- Si0.5Ge0.5(100)-(2×1), with one H on each dimer atom, reaction Ge-H* + Si3H8 → Ge-SiH2(SiH3)* + SiH4, 1.22 nm² cell, gas at 10 Pa: transition-state theory on ωB97M-V//r2SCAN+rVV10 (remark: r2SCAN+rVV10 missed its lab check on sticking probabilities; one random arrangement of the alloy; with estimated vibrations) lg(r_net / s⁻¹) per site, competing pathways excluded, T = 150 °C -21.5, lg(r_net / s⁻¹) per site, competing pathways excluded, T = 250 °C -17.5, lg(r_net / s⁻¹) per site, competing pathways excluded, T = 350 °C -14.7, lg(r_net / s⁻¹) per site, competing pathways excluded, T = 450 °C -12.7
- bare Cu(111) slab, reaction Hf(MeCp)2Me2 → C14H19Hf* + H* (by C-H scission; Hf(MeCp)2Me2 = dimethylbis(methylcyclopentadienyl)hafnium), A = 1.48 nm², P = 10 Pa: transition-state theory on r2SCAN+rVV10 (remark: this method missed its lab check on sticking probabilities; assumes that the H is carried off) lg(r_net / s⁻¹) per site, competing pathways excluded, T = 150 °C -0.9, lg(r_net / s⁻¹) per site, competing pathways excluded, T = 250 °C -0.5, lg(r_net / s⁻¹) per site, competing pathways excluded, T = 350 °C -0.5, lg(r_net / s⁻¹) per site, competing pathways excluded, T = 450 °C -0.4
- W(110), with half a layer of O in threefold hollows (2×1), reaction MoCl5 → MoCl4* + Cl* at a full inhibitor layer of (dimethylamino)trimethylsilane (bound by SiMe3(NMe2) → SiC3H9* + C2H6N*; 1.2 per nm²), less one molecule per cell,, 1.70 nm² cell, gas at 10 Pa: transition-state theory on optB88-vdW//r2SCAN+rVV10 (remark: not checked against measurements; from a constrained structure, not a true saddle; with estimated vibrations) lg(k/s⁻¹) for the reaction starting from the adsorbed state, 400 °C 8.8
- bare Ru(0001) slab, reaction NiCp2 → Ni(C5H5)* + C5H5* (NiCp2 = bis(cyclopentadienyl)nickel) at a full inhibitor layer of (dimethylamino)trimethylsilane (bound by SiMe3(NMe2) → SiC5H14N* + ½ H2; 1.9 per nm²), 1.57 nm² periodic slab model: r2SCAN+rVV10 (remark: not checked against measurements; the inhibitors move aside, over an unknown barrier) reaction energy with the products still adsorbed, referenced to the separated reactants -2.23 eV